formula & space group & system & method & remark & result \\
\hline
Ce-substituted ZrO2 with the tetragonal P42/nmc structure and an Ce cation fraction of 6.25% & - & coherent with the (111) plane of the polar phase at -3% biaxial strain, in its own most stable orientation, one SQS supercell (Zr30Ce2O64) & HSE06 on r2SCAN+rVV10 geometries & the same calculation in r2SCAN+rVV10 missed its lab check; the tetragonal cell is distorted, and is tetragonal only on average & energy relative to the polar Pca21 film -43.9 meV per formula unit \\
orthorhombic NiSi & #62 & vacancy-mediated Co diffusion, Ni-substitutional, in a pair with V_Ni, axes chosen so that c > a > b & r2SCAN meta-GGA & not checked against measurements & solute-vacancy binding energy (positive if they attract) 0.05 eV \\
amorphous InGaZnO4 of low density (5.53 g/cm³) & - & Zn atom (bonded to 5 O at 1.92 to 2.35 Å), defect-free, quenched sample 3 & HSE06 on r2SCAN geometries & such values missed their lab check; a learned potential made the glass & quadrupole coupling C_Q of ⁶⁷Zn 15.7 MHz \\
amorphous InGaZnO_x (In/Ga/Zn molar ratio 1/1/2) & - & In atom (with a share of the trapped electrons; neighbours O at 2.13, 2.18, 2.22 and 2.25 Å; nearest metal Ga at 2.86 Å; 1.76 Å from the defect) at an O vacancy (charge 0; the missing O was bonded to 1 In, 1 Ga and 1 Zn; nearest metals Ga at 1.4 Å, In at 1.8 Å, Zn at 2.4 Å, Zn at 3.2 Å and Zn at 3.3 Å) & HSE06 on r2SCAN geometries & such values missed their lab check, which had only other elements; a learned potential made the glass & quadrupole coupling C_Q of ¹¹⁵In 355 MHz; field-gradient asymmetry η 0.20 \\
4H-SiC & - & C–P defect pair (C_Si–P_Si), 4H polytype, charge +1, C1 symmetry, atom: the defect's C, with 4 C as neighbours & r2SCAN meta-GGA & - & single-atom (Einstein) wavenumber (stiffest axis, with all other atoms held) 701 cm-1; single-atom (Einstein) wavenumber (middle axis, with all other atoms held) 698 cm-1; single-atom (Einstein) wavenumber (softest axis, with all other atoms held) 658 cm-1 \\
amorphous InGaZnO_x (In/Ga/Zn molar ratio 4/1/1) & - & In atom (bonded to 6 O; 2.77 Å from the defect) at interstitial H (charge -1; as a hydroxyl; nearest metals Zn at 2.3 Å, In at 2.5 Å, In at 2.6 Å, In at 2.6 Å and In at 2.8 Å) & r2SCAN meta-GGA & not checked against measurements; a learned potential made the glass; it may ionize in a larger cell; metals trap two of the electrons, and in HSE06 such forms are almost never as stable as charge +1; without the cell's charged background, about 0.2 eV higher per unit of positive charge; with the core hole its sign may differ & initial-state In 1s binding-energy shift (relative to its element's mean in the defect-free film) -0.01 eV; initial-state In 1s binding-energy shift (relative to the same atom without the defect) 0.37 eV \\
electron-induced heterolytic cleavage CHF2I → CHFI⁺ + F⁻ in the gas phase & - & - & ωB97M-V//ωB97X-D3(BJ) & not checked against measurements & thermochemical threshold energy at 0 K 9.73 eV \\
the gas-phase reaction PEt2 → PEt + Et & - & - & a collision-limit estimate on ωB97M-V//PBE0-D3(BJ) & not checked against measurements & log10 of an upper bound on the high-pressure rate constant in s⁻¹ (200 °C) -11.1; log10 of an upper bound on the high-pressure rate constant in s⁻¹ (300 °C) -5.6; log10 of an upper bound on the high-pressure rate constant in s⁻¹ (400 °C) -1.8 \\
CuAu-I ordered In0.5Ga0.5As & - & vacancy–vacancy defect pair (V_As–V_Ga), In and Ga in alternate (001) planes (the real alloy is mostly random), charge -2, atom: Ga with 3 As at 2.41 Å, 3.0 Å from the defect & r2SCAN ΔSCF & such values missed their lab check, which had only other elements; one k-point can split like atoms by about 0.3 eV & core-level Ga 2p binding-energy shift (relative to the perfect crystal) 0.03 eV; initial-state part of the Ga 2p shift (relative to the perfect crystal) 0.19 eV; final-state (screening) part of the Ga 2p shift (relative to the perfect crystal) -0.16 eV \\
CC(O)CHCO on Mo(111) & - & - & r2SCAN+rVV10//rev-vdW-DF2 & the same calculation in rev-vdW-DF2 missed its lab check & formation energy (against CH4(g), H2O(g) and H2(g)) 3.57 eV \\
second transition state in the aqueous cleavage of the Si-Si bond of SiF3-SiH3 (a cluster model of silicon) by HF & - & 3 further explicit waters, etchant at 1 mol/L, associative path; at this point: Si-O forms, Si-Si breaks and H transfer & B3LYP-D4/C-PCM & - & Si-Si distance (bond to the leaving group) 3.295 Å; magnitude of the imaginary frequency 162 cm-1 \\
Si(100)-(2×1) with the dangling bond of each dimer atom saturated by H & - & band of the antisymmetric Al-C stretch of CH3 bonded to Al (mixed with the rock of CH3 bonded to Al; one mode per cell) at the reacting site after the step Si-H* + AlMe3 → Si-AlMe2* + CH4, 1.2 nm² per periodic cell & DFT (PBEsol) & not checked against measurements; the product may have lower forms & infrared intensity (per cell, field normal to the surface) 0.6 km/mol \\
(100) face of Si0.5Ge0.5 with a dimer reconstruction of 2×1 periodicity and one chemisorbed hydrogen per dimer atom & - & recoil ejection of H from the surface, outermost H atom with 1 H-Ge bond to the surface, recoil along the outward surface normal, 1.22 nm² cell, 0 K & r2SCAN molecular dynamics & not checked against measurements & outward kinetic energy left to the H once it has escaped (estimated after a recoil of 3.324 eV) 0.09 eV; outward kinetic energy left to the H once it has escaped (estimated after a recoil of 4.738 eV) 1.53 eV \\
amorphous InGaZnO_x (In/Ga/Zn molar ratio 2/1/1) & - & O atom (bonded to 3 In; 2.06 Å from the defect) at interstitial H (charge +1; as a hydroxyl; nearest metals Zn at 2.5 Å, In at 2.6 Å, In at 2.7 Å, In at 2.9 Å and In at 3.2 Å) & r2SCAN meta-GGA & not checked against measurements; a learned potential made the glass; without the cell's charged background, about 0.2 eV higher per unit of positive charge; with the core hole its sign may differ & initial-state O 1s binding-energy shift (relative to its element's mean in the defect-free film) -0.19 eV; initial-state O 1s binding-energy shift (relative to the same atom without the defect) 0.23 eV \\
gaseous FeH(CO)2 & - & name: dicarbonylhydridoiron & B2GP-PLYP-D3(BJ)//ωB97X-D3(BJ) & a ground state's spin is unsure; spin-contaminated & electronic energy of the doublet relative to the quartet -0.33 eV \\
Co atom dissolved interstitially in amorphous GeSe2 & - & net charge +1, Fermi energy at midgap, cell average over ground-state sites & DD-PBE0 on r2SCAN geometries & not checked against measurements; a learned potential made the glass; the guest binds to a flaw of the glass in some cells; the glass settled further in some cells & solution energy (against a free Co atom) -3.71 eV \\